First-principles data

## amorphous S36Se33Ge31
r2SCAN with HSE06's shift results
remark: a learned potential made the glass
refractive index at 1550 nm: 2.208

## amorphous Si65Al30B5 oxynitride with 56% N
r2SCAN+rVV10 results
remark: a learned potential made the glass
harmonic heat capacity (100 K): 0.197 J/(g K)
harmonic heat capacity (150 K): 0.356 J/(g K)
harmonic heat capacity (200 K): 0.500 J/(g K)
harmonic heat capacity (250 K): 0.624 J/(g K)
harmonic heat capacity (300 K): 0.728 J/(g K)
harmonic heat capacity (400 K): 0.882 J/(g K)

## amorphous O60Sr20Ti20, substitutional S impurity at the O site, site-averaged
hybrid DFT (HSE06) results
remark: this method missed its lab check; a learned potential made the glass; only 1 of 6 sites gave a value
vertical level above valence band (charge 0 to -1): 5.18 eV
vertical level below conduction band (charge 0 to -1): -0.21 eV

## amorphous Si0.81Al0.1B0.09O0.35N1.04
r2SCAN+rVV10 results
remark: a learned potential made the glass
Cahill-Pohl minimum thermal conductivity at 300 K: 1.5 W/(m K)
Cahill-Pohl minimum thermal conductivity at high temperature: 2.3 W/(m K)
longitudinal speed of sound: 9.49 km/s
transverse speed of sound: 5.46 km/s